DFT results

1. GaN (wurtzite), Li content 8.33% and P content 8.33% of cation sites, σ = 0, single SQS configuration, Ga₄₀Li₄P₄N₄₈: r2SCAN (remark: not checked against measurements) static dielectric constant perpendicular to c at fixed strain 10.97, ε33^S (static) 12.80
2. hexagonal wurtzite Al₀.₆₇Sc₀.₃₃N with a cation-site Si fraction of 8.33% and an anion-site C fraction of 8.33%, σ = 0, single SQS configuration, Al₂₈Sc₁₆Si₄C₄N₄₄: LDA static dielectric constant perpendicular to c at fixed strain 10.38, ε33^S (static) 15.61
3. GaN (wurtzite), Zn content 8.33% and Ti content 8.33% of cation sites, σ = 0, single SQS configuration, Ga₄₀Zn₄Ti₄N₄₈: r2SCAN (remark: not checked against measurements) static dielectric constant perpendicular to c at fixed strain 10.50, ε33^S (static) 12.38
4. La-substituted wurtzite Al₀.₈₃Sc₀.₁₇N (4.17% cation-site substitution), σ = 0, single SQS configuration, Al₃₈Sc₈La₂N₄₈: HSE06 static dielectric constant perpendicular to c at fixed strain 9.31, ε33^S (static) 11.61
5. AlN (wurtzite), Ca content 16.7% and V content 8.33% of cation sites, σ = 0, single SQS configuration, Al₃₆Ca₈V₄N₄₈: PBEsol static dielectric constant perpendicular to c at fixed strain 11.01, ε33^S (static) 12.81
6. AlN (wurtzite), Be content 16.7% and Ge content 16.7% of cation sites, σ = 0, single SQS configuration, Al₃₂Be₈Ge₈N₄₈: PBEsol static dielectric constant perpendicular to c at fixed strain 9.22, ε33^S (static) 10.64
7. AlN (wurtzite), Ca content 12.5% and Sn content 12.5% of cation sites, σ = 0, single SQS configuration, Al₃₆Ca₆Sn₆N₄₈: r²SCAN+rVV10 static dielectric constant perpendicular to c at fixed strain 9.08, ε33^S (static) 10.55
8. AlN (wurtzite), Mg content 6.25% and Mo content 2.08% of cation sites, σ = 0, single SQS configuration, Al₄₄Mg₃MoN₄₈: LDA static dielectric constant perpendicular to c at fixed strain 8.60, ε33^S (static) 10.69